DFT results

Ga3Al3As2Sb4 [P3m1] by r2SCAN → elastic stiffness coefficient c44 27.88 GPa, VRH Poisson's ratio 0.256, empirical Vickers hardness estimate 5.111 GPa, longitudinal wave velocity of the polycrystalline aggregate 4.676 km s⁻¹, S-wave velocity of the polycrystalline material 2.680 km s⁻¹, elastic Debye temperature θ_D 294.7 K
ZrSn₂O₆ [P3̄1m, #162] by rigid-ion Morse (force field) → elastic stiffness coefficient c44 159.0 GPa, VRH Poisson's ratio 0.269, longitudinal wave velocity of the polycrystalline aggregate 7.706 km s⁻¹, S-wave velocity of the polycrystalline material 4.330 km s⁻¹, elastic Debye temperature θ_D 625.3 K
RbLiCdSe2 [I-4m2] by SevenNet-0 (machine-learned potential) → elastic stiffness coefficient c44 4.39 GPa, VRH Poisson's ratio 0.298, longitudinal wave velocity of the polycrystalline aggregate 2.551 km s⁻¹, S-wave velocity of the polycrystalline material 1.368 km s⁻¹, elastic Debye temperature θ_D 149.3 K
Fe₇Mn₃ [P3m1, #156] by MEAM (force field) → elastic stiffness coefficient c44 34.40 GPa, VRH Poisson's ratio 0.381, longitudinal wave velocity of the polycrystalline aggregate 5.305 km s⁻¹, S-wave velocity of the polycrystalline material 2.329 km s⁻¹, elastic Debye temperature θ_D 342.5 K
Al3Sc2In2N7 [I4/mmm] by PET-OMat-S (machine-learned potential) → elastic stiffness coefficient c44 143.5 GPa, VRH Poisson's ratio 0.223, longitudinal wave velocity of the polycrystalline aggregate 8.033 km s⁻¹, S-wave velocity of the polycrystalline material 4.795 km s⁻¹, elastic Debye temperature θ_D 713.9 K
Ti₂MnFeIr₂Al₂ [P4̄m2, #115] by PBEsol → elastic stiffness coefficient c44 132.2 GPa, VRH Poisson's ratio 0.278, longitudinal wave velocity of the polycrystalline aggregate 6.134 km s⁻¹, S-wave velocity of the polycrystalline material 3.402 km s⁻¹, elastic Debye temperature θ_D 478.5 K
Pt₅Zn [P4/mmm, #123] by PET-OMat-S (machine-learned potential) → elastic stiffness coefficient c44 74.09 GPa, VRH Poisson's ratio 0.382, longitudinal wave velocity of the polycrystalline aggregate 3.940 km s⁻¹, S-wave velocity of the polycrystalline material 1.724 km s⁻¹, elastic Debye temperature θ_D 233.6 K
WNi₄Al [F4̄3m, #216], in the WMn₄Al lattice by PBEsol → elastic stiffness coefficient c44 112.5 GPa, VRH Poisson's ratio 0.322, longitudinal wave velocity of the polycrystalline aggregate 5.841 km s⁻¹, S-wave velocity of the polycrystalline material 2.995 km s⁻¹, elastic Debye temperature θ_D 438.2 K